We ran DFT (r2SCAN) on Sr3CrS5 (P63/mcm) and found that its cell volume per atom is 22.1 Å³ per atom.
We ran DFT (r2SCAN) on Rb4PaO5 (I4) and found that its ΔE_f is -2.24 eV per atom.